Calculations on gold on the palladium site in Ta3Pd2 (I4/mmm, no. 139) (10% Au) with r2SCAN-L yield a DOS within ~0.4 eV of EF of 0.716 states/eV per atom.
Calculations on Al substituting for Sn (site 2 of 3) in Sn3SbBi3 (P-1) (16.7% Al) with HSE12s yield a DOS within ~0.4 eV of EF of 0.439 states/eV per atom.